DFT results

Within r2SCAN+rVV10, the reaction Rh(acac)3 → Rh(acac)2* + acac* (Rh(acac)3 = tris(acetylacetonato)rhodium) on bare TiN(100) (1.78 nm² cell) (remark: not checked against measurements) is found to have a reaction energy (from the separated reactants to the adsorbed products) of -3.81 eV. The reaction Ru(dmpd)* + H2 → RuH(dmpd)* + H* (with that H on an atom that held the fragment) on amorphous HfO2 with 6.7 OH per nm², carrying the product of O-H* + Ru(dmpd)2 → O-Ru(dmpd)* + Hdmpd (1.19 nm² cell) was studied in optB88-vdW//r2SCAN+rVV10 (remark: not checked against measurements; one patch of a glass that a learned potential made; the precursor's own reaction is doubtful; the product is barely a minimum), where its reaction energy (from the separated reactants to the adsorbed products) equals 0.65 eV. The reaction N-H* + HfCp(NMe2)3 → N-Hf(C5H5)(NMe2)2* + HNMe2 (HfCp(NMe2)3 = (cyclopentadienyl)tris(dimethylamido)hafnium) on β-Si₃N₄(0001) functionalized with Si-H (6.0 nm⁻²) and NH (6.0 nm⁻²) (1.50 nm² cell) was studied in optB88-vdW//r2SCAN+rVV10 (remark: not checked against measurements; the gaseous product is hardly bound there), where its reaction energy (from the separated reactants to the adsorbed products) equals 0.30 eV. Within optB88-vdW//r2SCAN+rVV10, the reaction ZrCp(NMe2)3 → C11H22N3Zr* + H* (by C-H scission; ZrCp(NMe2)3 = (cyclopentadienyl)tris(dimethylamido)zirconium) at a full inhibitor layer of (dimethylamino)trimethylsilane (bound by SiMe3(NMe2) → SiC5H14N* + ½ H2; 2.0 per nm²) on bare W(110) (1.48 nm² cell) (remark: not checked against measurements; a product has no bond to the surface, and might desorb) is found to have a reaction energy (from the separated reactants to the adsorbed products) of 0.11 eV. Within HSE06-D3(BJ)//r2SCAN+rVV10, the reaction Ru(cymene)(chd·H)* + H2 → Ru(chd·H)(H2)* + cymene (with further changes of bonds) on a-SiO₂ (4.1 OH nm⁻²) bearing O-Ru(cymene)(chd·H)* from O-H* + Ru(cymene)(chd) → O-Ru(cymene)(chd·H)* (1.45 nm² cell) (remark: not checked against measurements; one patch of a glass that a learned potential made; other bonds change too; the precursor's own reaction is doubtful; the slab has a lower form) is found to have a reaction energy (from the separated reactants to the adsorbed products) of 0.61 eV, a reaction energy (from the separated reactants to the separated products) of 1.69 eV and a desorption energy of the gaseous product of 1.08 eV. Within RPBE//r2SCAN+rVV10, the reaction O-H* + HfCp2Cl2 → O-Hf(C5H5)2Cl* + HCl (HfCp2Cl2 = dichlorobis(cyclopentadienyl)hafnium) on disordered RuO2 layer on Ru(0001), with 3.8 OH per nm² (a model of ruthenium's native oxide) (1.57 nm² cell) (remark: not checked against measurements; its electronic state is in doubt; one patch of a glass that a learned potential made) is found to have a reaction energy (from the separated reactants to the adsorbed products) of 1.15 eV, a reaction energy (from the separated reactants to the separated products) of 1.22 eV and a desorption energy of the gaseous product of 0.07 eV. Within rev-vdW-DF2//r2SCAN+rVV10, the reaction Ru(EtCp)2 → C14H17Ru* + H* (by C-H scission; Ru(EtCp)2 = bis(ethylcyclopentadienyl)ruthenium) at a full inhibitor layer of butanethiol (bound by BuSH → C4H9S* + H*; 2.5 per nm²) on bare TiC(100) slab (1.21 nm² cell) (remark: not checked against measurements) is found to have a reaction energy (from the separated reactants to the adsorbed products) of 0.74 eV. Within ωB97M-V//r2SCAN+rVV10, the reaction O-H* + HfCl4 → O-HfCl3* + HCl at a full inhibitor layer of (dimethylamino)trimethylsilane (bound by SiMe3(NMe2) + H* → SiC3H9* + C2H7N; 2.8 per nm²) on hydroxylated w-ZnO(0001) with 5.6 bridging OH nm⁻² (1.44 nm² cell) (remark: not checked against measurements; a surface atom is drawn up, over an unknown barrier; other bonds change too; the polar slab has an unscreened field) is found to have a reaction energy (from the separated reactants to the separated products) of -1.04 eV. The reaction AlH3(NMe3) → AlH3* + NMe3* (AlH3(NMe3) = trihydrido(trimethylamine)aluminium) at a full inhibitor layer of butanethiol (bound by BuSH → C4H9S* + ½ H2; 6.1 per nm²), less one molecule per cell, on clean (111) facet of Cu (1.48 nm² cell) was studied in optB88-vdW//r2SCAN+rVV10 (remark: not checked against measurements; other bonds change too), where its reaction energy (from the separated reactants to the adsorbed products) equals -0.64 eV. The reaction Hf(NMe2)4 → C8H23HfN4* + H* (by C-H scission, on the surface's metal atoms; Hf(NMe2)4 = tetrakis(dimethylamido)hafnium) at a full inhibitor layer of bis(dimethylamino)dimethylsilane (bound by SiMe2(NMe2)2 → SiC4H12N* + C2H6N*; 1.3 per nm²) on bare cubic TaN(100), distorted (1.54 nm² cell) was studied in optB88-vdW//r2SCAN+rVV10 (remark: not checked against measurements; a product has no bond to the surface, and might desorb; its electronic state is in doubt; the ideal slab's distortion is peculiar to this cell), where its reaction energy (from the separated reactants to the adsorbed products) equals -0.05 eV. The reaction Ru(EtCp)* + H2 → RuH* + EtCpH on AlN(0001), with NH2 on three in four of the top Al atoms and NH3 on the rest, carrying the product of N-H* + Ru(EtCp)(dmpd) → N-Ru(EtCp)* + Hdmpd (1.00 nm² cell) was studied in optB88-vdW//r2SCAN+rVV10 (remark: not checked against measurements; a structure isn't fully relaxed; the polar slab has an unscreened field; the precursor's own reaction is doubtful), where its reaction energy (from the separated reactants to the separated products) equals 3.14 eV and its desorption energy of the gaseous product equals 2.27 eV. Within RPBE//r2SCAN+rVV10, the reaction MoCl5 → MoCl4* + Cl* on clean (101̄0) facet of Ru (0.92 nm² cell) (remark: not checked against measurements; its electronic state is in doubt; r2SCAN+rVV10's magnetism here may be an artefact) is found to have a reaction energy (from the separated reactants to the adsorbed products) of -5.05 eV. The reaction [C2H3O2]* + Hf(NMe2)4 → NMe2* + [C2H3O2]Hf(NMe2)3* (Hf(NMe2)4 = tetrakis(dimethylamido)hafnium) at a full inhibitor layer of acetic acid (bound by AcOH → C2H3O2* + H*; 3.2 per nm²) on bare C54-TiSi2(001) (1.57 nm² cell) was studied in r2SCAN+rVV10 (remark: not checked against measurements; the slab has a lower form), where its reaction energy (from the separated reactants to the adsorbed products) equals -0.47 eV. Within rev-vdW-DF2//r2SCAN+rVV10, the reaction Hf(OiPr)4 → HfC12H28O4(H)* (in which the surface's Si-H bond parts, with what it took from the surface in brackets; Hf(OiPr)4 = tetraisopropoxohafnium) on Si(100)-(2×1):H with one H per dimer atom (2.36 nm² cell) (remark: not checked against measurements; other bonds change too) is found to have a reaction energy (from the separated reactants to the adsorbed products) of -0.36 eV. Within optB88-vdW//r2SCAN+rVV10, the reaction O-[C3H9Si]* + MoO2Cl2 → O-MoOCl2(O[C3H9Si])* at a full inhibitor layer of (dimethylamino)trimethylsilane (bound by SiMe3(NMe2) + H* → SiC3H9* + C2H7N; 3.3 per nm²) on Si₀.₅Ge₀.₅(100) with OH on each dimer's Si and H on its Ge, on alternate sides of the row (1.22 nm² cell) (remark: not checked against measurements; one random arrangement of the alloy) is found to have a reaction energy (from the separated reactants to the adsorbed products) of 0.69 eV. Within r2SCAN+rVV10, the reaction [O]* + Mo(CO)6 → [O]Mo(CO)5* + CO at a full inhibitor layer of acetic acid (bound by AcOH → C2H3O* + O* + ½ H2; 3.9 per nm²) on clean (110) facet of Mo (1.54 nm² cell) (remark: not checked against measurements) is found to have a reaction energy (from the separated reactants to the adsorbed products) of -0.82 eV and a reaction energy (from the separated reactants to the separated products) of 0.40 eV.